Calculations on (1,3-cyclohexadiene)(p-cymene)ruthenium adsorbed on a full inhibitor layer of bis(dimethylamino)dimethylsilane (bound by SiMe2(NMe2)2 + H* → SiC4H12N* + C2H7N; 2.1 per nm²), less one molecule per cell, on amorphous SiO2 surface bearing 4.1 OH groups per nm² (1.45 nm² cell) with transition-state theory on r²SCAN+rVV10 (remark: not checked against measurements; one patch of a glass that a learned potential made; the reference layer relaxed to a lower form; the slab has a lower form; with estimated vibrations) yield a Arrhenius activation energy of molecular desorption (250 °C) of 0.84 eV, a log10 of the prefactor of molecular desorption in s⁻¹ (250 °C) of 18.9, a log10 of the rate constant of molecular desorption in s⁻¹ (150 °C) of 8.9, a log10 of the rate constant of molecular desorption in s⁻¹ (250 °C) of 10.9 and a log10 of the rate constant of molecular desorption in s⁻¹ (350 °C) of 12.2.